Simulation summary

Crystal & Symmetry & Case & Functional & Remark & Result \\
\hline
clean (110) facet of Mo & - & reaction Mo(MeCp)(CO)2(NO) → O* + C8H7MoNO2* (Mo(MeCp)(CO)2(NO) = dicarbonyl(methylcyclopentadienyl)(nitrosyl)molybdenum) at a full inhibitor layer of acetylacetone (enol) (bound by Hacac → C5H7O2* + ½ H2; 3.3 per nm²), 1.54 nm² cell, gas at 10 Pa & transition-state theory on optB88-vdW//r²SCAN+rVV10 & not checked against measurements; a higher saddle may lie on the way; a spectator ligand has slipped on or left its metal; the inhibitors move aside, over an unknown barrier; with estimated vibrations & log10(k$_{rev}$/s⁻¹) at 250 °C -11.8 \\
gas-phase EI fragmentation GaH(OH)$_2$ + e⁻ → [Ga(OH)$_2$]⁺ + H + 2e⁻ & - & - & B2GP-PLYP-D3(BJ)//ωB97X-D3(BJ) & not checked against measurements & thermochemical threshold at 0 K 11.06 eV \\
Pt-doped Rh(100) (one substitutional dopant, site 3.7 Å below the surface) & - & - & rev-vdW-DF2 & - & Pt height above the topmost atoms of the clean surface -3.72 Å; off-site displacement of Pt 0.01 Å; Pt–Rh NN distance 2.71 Å; Bader net atomic charge Q(Pt) -0.27 e; Δr$_{max}$ (host atoms) 0.03 Å \\
indium zinc oxide (amorphous, 1 In per 2 Zn) & - & Zn atom (bonded to 4 O; 3.82 Å from the defect) at interstitial H (charge -1; as a hydroxyl; nearest metals Zn at 2.3 Å, Zn at 2.4 Å, Zn at 2.5 Å, In at 2.8 Å and Zn at 3.0 Å) & r²SCAN & such values missed their lab check; a learned potential made the glass; metals trap two of the electrons, and in HSE06 such forms are almost never as stable as charge +1 & electric quadrupole interaction constant C_Q(⁶⁷Zn) -11.3 MHz; η$_Q$ 0.60 \\
alpha-quartz SiO$_2$ & - & substitutional C on the O site, net spin 0 μB at charge +2 and 1 μB at charge +1 & HISS & one charge is never the lowest (negative U) & configuration coordinate displacement ΔQ for the +2/+1 transition 1.69 amu^½ Å; largest atom displacement on changing charge state, +2/+1 0.13 Å \\
gas-phase reaction Ni(CO)3(OH2) → Ni(CO)2(OH2) + CO & - & - & a collision-limit estimate on CCSD(T)//PBE0-D3(BJ) & not checked against measurements & log10(k∞,max/s⁻¹) at 200 °C 5.0; log10(k∞,max/s⁻¹) at 300 °C 7.2; log10(k∞,max/s⁻¹) at 400 °C 8.8 \\
Si(111) covered with hydrogen except at the reacting site & - & band of the antisymmetric deformation of GeH3 bonded to Si (2 modes per cell) at the reacting site after the step GeH4(g) → GeH3* + H* (at two neighbouring top atoms (bare Si and bare Si)), 1.2 nm² cell & rev-vdW-DF2 & the product may have lower forms & intensity-weighted band centre (harmonic) 848 1/cm \\
the transition state of the gas-phase ligand exchange Rh(acac)(cod) + Si2H6 → RhH(cod) + CH3C(O)CHC(CH3)OSiH2SiH3 & - & singlet path; acac: acetylacetonate, cod: 1,5-cyclooctadiene & ωB97X-D3(BJ) & - & r_Si–O (forming bond) 2.13 Å; MBO of the forming Si–O bond 0.39 \\
the gas-phase dissociative ionization e⁻ + GeH3(SiH3) → GeH3⁺ + SiH3 + 2 e⁻ & - & - & PBE0-D3(BJ)//ωB97X-D3(BJ) & not checked against measurements & thermochemical threshold at 0 K 11.06 eV \\
polar o-phase of HfO$_2$ (Pca2_1) with Si substituting 6.25% of the cations and 3.12% of the O sites left vacant without charge compensation & - & stress-free, one quasi-random Hf30Si2O62 cell, uniform polarization reversal with oxygen crossing the cation planes, through Pbcm & r²SCAN+rVV10 & - & mean displacement of the anion sublattice relative to the cation sublattice 0.776 Å; effective charge per anion over the polarization reversal path -2.09 e \\
SiC & P6$_3$mc & inversion domain boundary described by Holt's model, with (10$\bar{1}$0) boundary plane,, after sliding sideways from the ideal structure & LDA on r²SCAN geometries & not checked against measurements & planar fault energy 1928 mJ/m² \\
gas-phase reaction V(nPr)Cl3 → VCl3 + nPr & - & - & CCSD(T)//PBE0-D3(BJ) & the program warned about an electronic state & enthalpy of bond dissociation at 298 K 203.4 kJ mol⁻¹ \\
HfB2 & P6/mmm & Ru on B's site & r²SCAN & - & q$_{Bader}$(Ru) -1.36 e; Ru site moment, m(Ru) 0.0 μ_B; defect relaxation volume 17.1 Å³; shortest Ru-B interatomic distance 2.00 Å; shortest Ru-Hf interatomic distance 2.59 Å \\
BaCu$_8$P$_4$ & I4/m & r2SCAN structure & LAK + Boltzmann transport with a constant mean free path & the same calculation in r2SCAN missed its lab check; so anisotropic that a polycrystal's value can lie far from the mean & low-field ordinary Hall constant at 295 K for a field applied along the a direction (positive if hole-like) 4.12 ×10⁻¹⁰ m³/C; ordinary weak-field Hall coefficient at 295 K with the field along the c axis (negative for electron-like carriers) 3.27 ×10⁻¹⁰ m³/C; ordinary Hall effect (OHE) coefficient averaged over orientations at 295 K (weak field, negative for electrons) 3.84 ×10⁻¹⁰ m³/C \\
wurtzite GaN with Gd on 8.33% of the cation sites & - & (0001) film at -2% biaxial strain, one quasi-random Ga44Gd4N48 cell & HSE06 on r²SCAN+rVV10 geometries & this method missed its lab check; 4f levels left out & theoretical E$_{gap}$ (counting any defect levels) 3.29 eV \\
the gas-phase ion-pair formation e⁻ + RhClBr2 → RhBr2⁺ + Cl⁻ + e⁻ & - & - & PBE0-D3(BJ)//ωB97X-D3(BJ) & not checked against measurements; a ground state's spin is unsure & thermochemical threshold at 0 K 8.16 eV \\
melt-quenched amorphous InGaZnO$_4$ (quench rate 270 K/ps) & - & Ga atom (bonded to 4 O at 1.84 to 1.88 Å), defect-free, quenched sample 4 & HSE06 on r²SCAN geometries & such values missed their lab check; a learned potential made the glass; the sign means little, as η is near 1 & C_Q (e²qQ/h) of ⁷¹Ga 8.4 MHz \\
gas-phase dissociative ionization e⁻ + SiMe3(dmae) → SiMe3 + dmae⁺ (rearranged) + 2 e⁻ & - & dmae: 2-dimethylaminoethoxo & PBE0-D3(BJ)//ωB97X-D3(BJ) & not checked against measurements & thermochemical threshold at 0 K 9.71 eV \\
B + Ge system (two neutral atoms in free space) & - & lowest electronic state found, spin-unrestricted & scalar-relativistic r²SCAN & - & N$_α$ − N$_β$ at R = 0.8 Å 1; N$_α$ − N$_β$ at R = 0.9 Å 1; N$_α$ − N$_β$ at R = 1 Å 1; N$_α$ − N$_β$ at R = 1.1 Å 1; N$_α$ − N$_β$ at R = 1.2 Å 1; N$_α$ − N$_β$ at R = 1.3 Å 1 \\
the gas-phase reaction NbCl4(OtBu) → NbCl4 + OtBu & - & - & a collision-limit estimate on PBE0-D3(BJ) & not checked against measurements & log10(k∞,max/s⁻¹) at 200 °C -16.0; log10(k∞,max/s⁻¹) at 300 °C -9.8; log10(k∞,max/s⁻¹) at 400 °C -5.5 \\
Ga-substituted SiGe (F-43m, 0.926% Ga occupancy on the Si site, 2.2×10²⁰ cm⁻³) & - & ordered alloy, periodic array of neutral dopants, at the undoped r2SCAN lattice & r²SCAN & not checked against measurements & Δ(E$_V$ − E$_F$) due to SOC for the undoped host with rigid bands at the same hole concentration p 0.051 eV \\
LaNi$_2$Al$_3$ & Cmcm & r2SCAN structure, axes c < b < a & r²SCAN + Boltzmann transport with a constant mean free path & not checked against measurements & transverse ordinary magnetoresistance Δρ/ρ$_0$ (three-axis mean, B × mean free path = 100 T·nm) 2.1 %; transverse ordinary magnetoresistance Δρ/ρ$_0$ (three-axis mean, B × mean free path = 1000 T·nm) 53 %; orbital Δρ/ρ (B ∥ I, three-axis average, Bℓ = 100 T nm) 1.2 %; orbital Δρ/ρ (B ∥ I, three-axis average, Bℓ = 1000 T nm) 19 % \\
hydrogenated a-Si containing 10 atomic percent hydrogen (represented by H$_{12}$Si$_{108}$) & - & one CH4 molecule, at one cell's bottleneck, in a ring of 11 Si atoms, centred 0.84 Å from the nearest atom of the undisturbed glass, closest contact H to H 1.86 Å, at the transition state & r²SCAN+rVV10 & a learned potential made the glass & highest harmonic normal-mode frequency of the gas species with the glass network fixed 3200 1/cm; 2nd highest harmonic vibrational wavenumber of the guest in the rigid glass 3150 1/cm; ω$_{harm}$ of the guest (3rd highest mode, fixed host) 3140 1/cm; harmonic vibrational frequency of the guest's 4th highest mode with the glass atoms frozen 3010 1/cm; harmonic vibrational frequency of the guest's 5th highest mode with the glass atoms frozen 1510 1/cm; harmonic vibrational frequency of the guest's 6th highest mode with the glass atoms frozen 1480 1/cm \\
β-Si$_3$N$_4$(0001) with 6.0 NH$_2$/nm² and 6.0 NH/nm² & - & band of the umbrella of CH3 bonded to O (3 modes per cell) at the reacting site after the step N-H* + Hf(OMe)4 → N-Hf(OMe)3* + MeOH, 1.5 nm² cell & r²SCAN+rVV10 & not checked against measurements; the product may have lower forms & IR intensity per cell with the field normal to the surface 2.4 km/mol \\